At the r2SCAN level, CoSnAs (No. 14) shows a mean Bader basin volume (Co) of 12.9 Å³, a mean Bader basin volume (Sn) of 20.9 Å³ and a mean Bader basin volume (As) of 19.8 Å³.
According to r2SCAN, Y6InAl2 (No. 71) has a bulk modulus of 54 GPa.
At the r2SCAN level, Hf2TiNiCu2Al3 (No. 38) shows a states at Fermi level with spin-orbit coupling of 0.42 per eV per atom and a cohesive energy with spin-orbit coupling of 4.92 eV/atom.
At the r²SCAN+rVV10 level, AgPdSbSe3 (No. 19) shows a hole mass (along a) of 0.61 m_e, a hole mass (along c) of 1.1 m_e and a hole mass (along b) of 1.9 m_e.
According to GW (G0W0 from HSE06), AsSe (No. 164) has a quasiparticle weight at valence top of 0.78 and a quasiparticle weight at conduction bottom of 0.78.
According to r²SCAN+rVV10, PdAu2Bi2Sb2 (No. 12) has an electrons per atom (filled shells, Pd 4d) of 9.3, a band centre from the Fermi level (filled shells, Pd 4d) of -3.51 eV, an electrons per atom (filled shells, Au 5d) of 9.6, a band centre from the Fermi level (filled shells, Au 5d) of -4.85 eV, an electrons per atom (filled shells, Bi 6s) of 1.9 and a band centre from the Fermi level (filled shells, Bi 6s) of -11.04 eV.
At the r²SCAN+rVV10 level, AuSbTe (No. 156) shows an interband ε2 (3 eV) of 6.7 and an interband ε2 (5 eV) of 2.9.
According to r²SCAN+U, selenate jarosite KFe3(SeO4)2(OH)6 has an elastic constant (C11) of 141 GPa, an elastic constant (C12) of 42.0 GPa, an elastic constant (C13) of 26.4 GPa, an elastic constant (C33) of 60.4 GPa, an elastic constant (C44) of 33.7 GPa and an elastic constant (C14) of -0.9 GPa.
At the r2SCAN level, CaCdSi2O6 (No. 2) shows a formation energy of -2.82 eV per atom.
According to r2SCAN, Ru4InSn6 (No. 121) has a field gradient Vzz (Ru) of 10.4 ×10²¹ V/m², a field gradient's asymmetry (Ru) of 0.27, a quadrupole coupling size (Ru) of 115 MHz, a highest NQR line (Ru) of 34.1 MHz, a field gradient Vzz (In) of 11.6 ×10²¹ V/m² and a field gradient's asymmetry (In) of 0.00.
At the r2SCAN level, Li2In (No. 63) shows a colour CIELAB (L*) of 73, a colour CIELAB (a*) of 7, a colour CIELAB (b*) of -1 and a colour CIELAB (C*) of 7.
According to r²SCAN+rVV10, Rb2AgNp3S8 (No. 1) has a hole mass (at 16° from the normal to the ac plane) of 0.84 m_e and a hole mass (at 2° from a) of 1.8 m_e.
At the r²SCAN+rVV10 level, La4Sb2Te (I-42d) shows a formation energy of -1.42 eV per atom.
At the r2SCAN level, RbLi4NbO5 (No. 2) shows an electrons per atom (filled shells, Rb 4p) of 5.9, a band centre from the valence band top (filled shells, Rb 4p) of -9.58 eV, an electrons per atom (filled shells, Nb 4d) of 2.6, a band centre from the valence band top (filled shells, Nb 4d) of -3.20 eV, an electrons per atom (filled shells, O 2p) of 5.2 and a band centre from the valence band top (filled shells, O 2p) of -1.75 eV.
At the r²SCAN+rVV10 level, CsSnSbSe3 (No. 11) shows a mean Bader charge (Cs) of 0.80 e, a mean Bader charge (Sn) of 0.72 e, a mean Bader charge (Sb) of 1.07 e and a mean Bader charge (Se) of -0.86 e.
According to r2SCAN, BiOSe (No. 139) has a formation energy of -0.83 eV per atom.
According to r2SCAN, Sc3Fe7B2 (No. 166) has a mean Bader charge (Sc) of 1.48 e, a mean Bader charge (Fe) of -0.40 e and a mean Bader charge (B) of -0.84 e.
At the r2SCAN level, Ba5GeSi2 (I4/mcm) shows a formation energy of -0.52 eV per atom.
At the r2SCAN level, Sc4Al3 (No. 191) shows a bulk modulus of 76 GPa.
According to r2SCAN, Mg2SiO4 (No. 70) has a gap slope with pressure of 37.0 meV/GPa, a computed gap slope with log volume of -4.83 eV, a computed least direct gap slope with log volume of -4.97 eV and a hydrostatic bulk modulus of 130 GPa. In the lab, Mg2SiO4 (forsterite, Pnma) shows a bulk modulus of 128.6 GPa (298 K, adiabatic).
At the r2SCAN level, La4Ga2C (No. 139) shows a permittivity at 633 nm (ε1) of 1.1 and a permittivity at 633 nm (ε2) of 23.
According to r²SCAN+rVV10, Ca2YHfSb4 (No. 10) has a bulk modulus of 56 GPa.
According to r2SCAN, Er3Ga5O12 garnet has a mean Bader basin volume (Er) of 12.2 Å³, a mean Bader basin volume (Ga) of 8.0 Å³ and a mean Bader basin volume (O) of 12.6 Å³.
At the r2SCAN level, LiAg2AsS4 (No. 121) shows a formation energy of -0.40 eV per atom.
At the r2SCAN level, HfZr2Ti (I-4m2) shows a quadrupole coupling size (Ti) of 3.74 MHz and a highest NQR line (Ti) of 0.801 MHz.
According to HSE06, Tl3ScPu2Te6 (No. 12) has a computed least direct gap of 1.16 eV.
According to r2SCAN, BaAu2Ga6 (No. 123) has a unscreened plasma energy of free electrons of 5.98 eV, a least unscreened plasma energy over polarisations of 3.82 eV, a lowest plasmon of 11.92 eV, a plasmonic quality −ε1/ε2 at 633 nm of 0.47, a sunlight absorbed by an opaque piece of 24 % and a daylight through a 10 nm film of 17 %.
According to r2SCAN, Sc6ZnP2Se3 (No. 12) has an absorption of a small sphere in water (400 to 700 nm) of 19 μm²/μm³ and an absorption of a small sphere in water (700 to 1350 nm) of 11 μm²/μm³.
At the r²SCAN+rVV10 level, C8H9NO2 (No. 14) shows a mean Bader basin volume (C) of 9.7 Å³, a mean Bader basin volume (H) of 5.5 Å³, a mean Bader basin volume (O) of 15.3 Å³ and a mean Bader basin volume (N) of 13.5 Å³.
According to r²SCAN+rVV10, CsPbBiI6 (P312) has a distance to the next valence band of 0.23 eV.
At the r2SCAN level, Fe2Pt9In (No. 123) shows an electrons per atom (filled shells, Fe 3d) of 6.3, a band centre from the Fermi level (filled shells, Fe 3d) of -4.18 eV, an electrons per atom (filled shells, Pt 5d) of 9.0, a band centre from the Fermi level (filled shells, Pt 5d) of -3.48 eV, an electrons per atom (filled shells, In 5s) of 1.2 and a band centre from the Fermi level (filled shells, In 5s) of -6.47 eV.
At the r²SCAN+rVV10 level, ordered Cs1.5K0.5CdBr4 (No. 164) shows an electron mass (in the ab plane) of 0.41 m_e and an electron mass (along c) of 0.43 m_e.